[AM05] N2 Nb1 Ta1 (space group Fmmm) (remark: doubtful: the cell and its end members may not have kept one structure): alloy formation enthalpy from the Pm-3m parent compounds NbN and TaN = -3.031 meV/atom